With rVV10, we obtain for the (010) surface of orthorhombic Ag2AsSe3 [Imm2, orthorhombic] (slab thickness = 18.0 Å) an average DOS within approximately ±0.2 eV of the Fermi level of 0.439 states/eV per atom.
Calculations on a neutral Se vacancy defect in a sheet of VSe2 (vanadium diselenide) (calculated in a cell of 36 atoms) with optPBE-vdW yield a WF of 5.47 eV.
Calculations on Lu substituting for Sr in Ruddlesden-Popper Sr2TiO4 [I4/mmm] (1 in 10) with r2SCAN meta-GGA yield a lattice parameter a of 3.887 angstrom, a c lattice constant of 12.50 angstrom, a mean dopant–neighbour distance over the 9 closest atoms of 2.540 angstrom and a change in average atomic volume of -0.767 %.
Calculations on K2Ag2TiS4 [C222] with r2SCAN meta-GGA yield a computed largest eigenvalue gap in the neighborhood of the Fermi level of 1.841 eV and a computed HOMO-LUMO gap of 1.841 eV.
Calculations on the (110) surface of tetragonal Zr2N [I41/amd, tetragonal] (slab thickness = 7.9 Å) with r2SCAN+rVV10 yield a WF of 3.27 eV.
With DFT-LDA, we obtain for cubic Zr3InC [Pm-3m, cubic] a bulk elastic modulus of 151 GPa.
Calculations on La3Mo2WN6 [C2/m] with r2SCAN meta-GGA yield an average distance between Mo and its 4 nearest neighbours of 2.029 angstrom and an average distance between W and its 4 nearest neighbours of 2.002 angstrom.
Calculations on the (110) surface of tetragonal Fe3Co2Ni [P4mm, tetragonal] (slab thickness = 3.5 Å) with HISS (remark: doubtful: it includes the strain energy of another functional's geometry) yield a surface formation energy of 1.50 J m⁻².
With optPBE-vdW, we obtain for the (010) surface of monoclinic ZrTi4Mn [C2/m, monoclinic] (slab thickness = 8.9 Å) (remark: doubtful: it includes the strain energy of another functional's geometry) a surface formation energy of 1.87 J m⁻².
Calculations on a neutral Sr vacancy (site 2 of 2) in NaSr2LaS4 [P2/m] (32-atom cell) with r2SCAN+D4 yield a net spin magnetisation per cell of 2 μ_B and a maximum spin magnetic moment on a single atom of 0.386 μ_B.
With DFT (PBEsol), we obtain for Ce2Cu2O2TeS [Imma] an E_form of -1.87 eV per atom.
Calculations on tetragonal NbFeNiGa [I-4m2, tetragonal] with DFT (PBEsol) yield an average DOS within approximately ±0.4 eV of the Fermi level of 0.693 states/eV per atom.
Calculations on a neutral Sb vacancy defect (site 1 of 3) in tetragonal Sr2CaPd3Sb4 [P-4m2, tetragonal] (30-atom supercell, elemental reference states) with HSE06 hybrid DFT (remark: doubtful: it includes the strain energy of another functional's geometry) yield an energy of formation of 1.11 eV.
With HSE06 hybrid DFT, we obtain for a K substitutional on Cs in monoclinic Cs2ZnPo2 [C2/c, monoclinic] (1 of 12 replaced) a computed largest eigenvalue gap in the neighborhood of the Fermi level of 2.024 eV and a computed HOMO-LUMO gap of 2.024 eV.
Calculations on rhombohedral ordered Ga0.5Al0.5O [R-3m, rhombohedral] with DFT-LDA yield a computed HOMO-LUMO gap of 0.000 eV.
Calculations on an Ag substitutional on Ni in tetragonal FeNiAu2 [P4mm, tetragonal] (1 of 8 replaced) with PBEsol+DMFT yield a largest lasting magnetic moment of any d shell in the paramagnetic regime of 2.578 μ_B and a maximum instantaneous local moment of a d shell of 2.764 μ_B.
With r2SCAN meta-GGA, we obtain for a Cu substitutional on Mg in tetragonal MgC2 (magnesium acetylide) [P42/mnm, tetragonal] (1 of 16 replaced) a lattice parameter a of 3.922 angstrom, a c lattice constant of 4.918 angstrom, a mean dopant–neighbour distance over the 2 closest atoms of 1.952 angstrom and a change in average atomic volume of -1.047 %.
With DFT (PBEsol), we obtain for orthorhombic Ti5Pt5Ge2Si3 [Imm2, orthorhombic] (remark: doubtful) an average ε∞ of 18.43 and a long-wavelength index of refraction (isotropic average) of 4.293.
With r2SCAN meta-GGA, we obtain for monoclinic CoRhAs2S2 [P21, monoclinic] (remark: doubtful) a reciprocal of the direction-averaged inverse hole effective mass of 0.491 m_e.
With r2SCAN meta-GGA, we obtain for a Re substitutional on Fe in cubic Be4FeSi [F-43m, cubic] (1 of 8 replaced) a computed largest eigenvalue gap in the neighborhood of the Fermi level of 0.709 eV and a computed HOMO-LUMO gap of 0.000 eV.
Calculations on a neutral Ta vacancy defect (next to 4 Mo and 4 Ta) in rhombohedral Ta3Mo5 [R3m, rhombohedral] (calculated in a cell of 32 atoms) with DFT (PBEsol) yield an average DOS within approximately ±0.4 eV of the Fermi level of 0.663 states/eV per atom.
Calculations on the (110) surface of orthorhombic PdNi3B2 [Fmm2, orthorhombic] (slab thickness = 5.6 Å) with r2SCAN meta-GGA yield an average nearest-neighbor distance of 2.043 angstrom, a slab thickness between the outermost nuclei of 4.584 angstrom and a shortest interatomic distance of 1.964 angstrom.
Calculations on a neutral In-on-As antisite (site 5 of 5) in In6NAs5 [P3m1] (36-atom cell, from the pure elements) with PET-OMAD-S (machine-learned potential) yield an energy of formation of 1.99 eV.
With r2SCAN meta-GGA, we obtain for a Te substitutional on As (site 3 of 3) in orthorhombic In2Al2As3Sb [Pmm2, orthorhombic] (1 of 12 replaced) a lattice parameter a of 4.234 angstrom, a lattice parameter b of 4.313 angstrom, a c lattice constant of 12.12 angstrom, a mean dopant–neighbour distance over the 4 closest atoms of 2.824 angstrom and a change in average atomic volume of 2.256 %.
With r2SCAN+D3(BJ), we obtain for monoclinic ordered In0.5Ga0.5S [Cm, monoclinic] (remark: doubtful: it relaxed to a cell whose proportions differ from the given one's by over 8%) an atomic volume of 22.3 Å³ per atom.
Calculations on monoclinic Pt2Au3Ag2 [C2/m, monoclinic] with DFT (PBEsol) yield a bulk elastic modulus of 182 GPa.
Calculations on a K substitutional on Sr in monoclinic LiSrBO3 [P21/c, monoclinic] (1 of 4 replaced) with r2SCAN meta-GGA yield a computed largest eigenvalue gap in the neighborhood of the Fermi level of 5.091 eV and a computed HOMO-LUMO gap of 0.000 eV. In experiments on LiSrBO3 (P21/c), the optical gap is 5.81 eV (powder, Gd-doped phosphor study, sol-gel, diffuse reflectance).
Calculations on neutral antisite Mo on the Se sublattice (site 2 of 7) in triclinic TiMo3Se7Te [P1, triclinic] (24-atom supercell, elemental reference states) with HSE06 hybrid DFT (remark: doubtful: it includes the strain energy of another functional's geometry) yield an energy of formation of 3.75 eV.
Calculations on the (100) surface of tetragonal Ca6ZnGa [I4/mmm, tetragonal] (slab thickness = 5.2 Å) with HSE06 hybrid DFT yield a computed band gap Eg of 0.00 eV.
Calculations on In substituting for Ge in Sc2CoAl4Ge2 [I4/mmm] (1 in 8) with vdW-DF3-opt1 (remark: doubtful: it includes the strain energy of another functional's geometry) yield a substitution energy E_sub of 1.05 eV.
With optB88-vdW, we obtain for a neutral Al vacancy defect in tetragonal YAlGe [I4/mmm, tetragonal] (30-atom supercell, elemental reference states) (remark: doubtful: it includes the strain energy of another functional's geometry) an energy of formation of 0.14 eV.
With HISS, we obtain for a neutral Sn vacancy defect (site 1 of 2) in monoclinic Cd3ZnSn2O8 [Pm, monoclinic] (calculated in a cell of 28 atoms) a computed HOMO-LUMO gap of 1.180 eV, a net spin magnetisation per cell of 4 μ_B and a maximum spin magnetic moment on a single atom of 0.894 μ_B.